Simulation summary

According to PBE, tetragonal LuOBr (space group No. 129) has a calculated band gap of 4.31 eV.

According to HSE06, orthorhombic LiBF4 (space group No. 20) has a calculated band gap of 10.71 eV.

At the HSE06 level, triclinic ZnS2O7 (space group No. 1) shows a calculated band gap of 6.53 eV.

At the r2SCAN level, hexagonal NbNaO2 (space group No. 194) shows a calculated band gap of 1.66 eV.

At the r²SCAN+D4 level, monoclinic ScBiS2I2 (space group No. 11) shows a calculated band gap of 2.04 eV.

According to r2SCAN, Cu3Au-type Zn3Mn has a calculated band gap of 0.00 eV.

At the r²SCAN+D4 level, triclinic NbHfO4 (space group No. 2) shows a calculated band gap of 0.90 eV.

According to r²SCAN+rVV10, tetragonal CrS (space group No. 87) has a calculated band gap of 0.00 eV.

At the r2SCAN level, orthorhombic Tl3SeF (space group No. 63) shows a calculated band gap of 0.66 eV.

According to HSE06, K3FeTe2O9 (space group P63/mmc) has a calculated band gap of 3.41 eV.

According to r²SCAN+U, monoclinic MnF4 (space group No. 5) has a calculated band gap of 2.25 eV.

According to r²SCANh, ZnFeCrO4 (space group Imma) has a calculated band gap of 2.06 eV.